Calculated properties

| compound | symmetry | functional | result |
|---|---|---|---|
| LaTi11O20 | P-1, #2 | DFT-HSE06 | maximum magnitude of the atomic-sphere moment μ(Ti) 0.65 μ_B |
| Yb5Re2O12 | C2/m, #12 | DFT-HSE06 | maximum magnitude of the atomic-sphere moment μ(Yb) 0.98 μ_B; maximum magnitude of the atomic-sphere moment μ(Re) 0.22 μ_B |
| AgPd4O8 | R-3m, #166 | DFT-HSE06 | maximum magnitude of the atomic-sphere moment μ(Pd) 0.64 μ_B; maximum magnitude of the atomic-sphere moment μ(O) 0.11 μ_B |
| Na4VO4 | P-1, #2 | DFT-HSE06 | maximum magnitude of the atomic-sphere moment μ(V) 0.71 μ_B |
| RaIrCl6 | C2/c, #15 | DFT-HSE06 | maximum magnitude of the atomic-sphere moment μ(Ir) 0.57 μ_B |
| Mn6O7F5 | C2, #5 | DFT-HSE06 | maximum magnitude of the atomic-sphere moment μ(Mn) 3.35 μ_B |
| Cs4AgCa3F12 | Im-3m, #229 | DFT-HSE06 | maximum magnitude of the atomic-sphere moment μ(Ag) 0.65 μ_B; maximum magnitude of the atomic-sphere moment μ(F) 0.10 μ_B |
| Rb2LiPdF6 | I4/mmm, #139 | DFT-HSE06 | maximum magnitude of the atomic-sphere moment μ(Pd) 0.62 μ_B; maximum magnitude of the atomic-sphere moment μ(F) 0.11 μ_B |
| Ni2CoSe2 | Ibam, #72 | DFT-HSE06 | maximum magnitude of the atomic-sphere moment μ(Co) 1.76 μ_B; maximum magnitude of the atomic-sphere moment μ(Ni) 0.99 μ_B |
| Li2Fe2Cl7 | C2/m, #12 | DFT-HSE06 | maximum magnitude of the atomic-sphere moment μ(Fe) 3.74 μ_B; maximum magnitude of the atomic-sphere moment μ(Cl) 0.14 μ_B |
| NaMgTiCl6 | C2/c, #15 | DFT-HSE06 | maximum magnitude of the atomic-sphere moment μ(Ti) 0.83 μ_B |
| NaCaRuCl6 | P-31c, #163 | DFT-HSE06 | maximum magnitude of the atomic-sphere moment μ(Ru) 0.77 μ_B |
| Ca2Mn(AsO4)2·2H2O | P-1 | DFT-HSE06 | maximum magnitude of the atomic-sphere moment μ(Mn) 4.24 μ_B |
| CeAg3Cl8 | R-3m, #166 | DFT-HSE06 | maximum magnitude of the atomic-sphere moment μ(Ag) 0.19 μ_B; maximum magnitude of the atomic-sphere moment μ(Cl) 0.17 μ_B |
| orthorhombic FeAlO3 | - | DFT-HSE06 | maximum magnitude of the atomic-sphere moment μ(Fe) 3.90 μ_B |
| CsBa2Fe2F11 | I4/mmm, #139 | DFT-HSE06 | maximum magnitude of the atomic-sphere moment μ(Fe) 4.10 μ_B |
| Cr2AlSi3 | P4mm, #99 | DFT-HSE06 | maximum magnitude of the atomic-sphere moment μ(Cr) 0.99 μ_B |
| K5CrCl8 | Cmmm, #65 | DFT-HSE06 | maximum magnitude of the atomic-sphere moment μ(Cr) 2.79 μ_B |
| V2S9 | C2/c, #15 | DFT-HSE06 | maximum magnitude of the atomic-sphere moment μ(V) 0.97 μ_B |
| C18H14CuN8O8S2 | P-1, #2 | DFT-HSE06 | maximum magnitude of the atomic-sphere moment μ(Cu) 0.74 μ_B |
| ZnMoO2 | R-3m | DFT-HSE06 | maximum magnitude of the atomic-sphere moment μ(Mo) 1.63 μ_B |
| Rb2SrV3F12 | C2/m, #12 | DFT-HSE06 | maximum magnitude of the atomic-sphere moment μ(V) 2.18 μ_B |
| K2PdPtO4 | Amm2, #38 | DFT-HSE06 | maximum magnitude of the atomic-sphere moment μ(Pt) 0.57 μ_B; maximum magnitude of the atomic-sphere moment μ(O) 0.27 μ_B |
| CePu2Br8 | Cm, #8 | DFT-HSE06 | maximum magnitude of the atomic-sphere moment μ(Pu) 5.24 μ_B; maximum magnitude of the atomic-sphere moment μ(Ce) 0.99 μ_B |
| PaPoO | P4/nmm, #129 | DFT-HSE06 | maximum magnitude of the atomic-sphere moment μ(Pa) 0.82 μ_B |
| Fr2TlCeF6 | Fm-3m, #225 | DFT-HSE06 | maximum magnitude of the atomic-sphere moment μ(Ce) 0.93 μ_B |
| Ca2MnRuO6 | C2/m, #12 | DFT-HSE06 | maximum magnitude of the atomic-sphere moment μ(Mn) 3.26 μ_B; maximum magnitude of the atomic-sphere moment μ(Ru) 1.55 μ_B; maximum magnitude of the atomic-sphere moment μ(O) 0.13 μ_B |
| Sr2FeRuO6 | C2/m, #12 | DFT-HSE06 | maximum magnitude of the atomic-sphere moment μ(Fe) 3.98 μ_B; maximum magnitude of the atomic-sphere moment μ(Ru) 1.62 μ_B; maximum magnitude of the atomic-sphere moment μ(O) 0.19 μ_B |
| V3(PO4)2 | P21/c | DFT-HSE06 | maximum magnitude of the atomic-sphere moment μ(V) 2.31 μ_B |
| CoTiTeO6 | P-31c | DFT-HSE06 | maximum magnitude of the atomic-sphere moment μ(Co) 2.69 μ_B |
| NaYNiWO6 | P21, #4 | DFT-HSE06 | maximum magnitude of the atomic-sphere moment μ(Ni) 1.72 μ_B |
| Cs2Ni3F8 | C2/m, #12 | DFT-HSE06 | maximum magnitude of the atomic-sphere moment μ(Ni) 1.76 μ_B |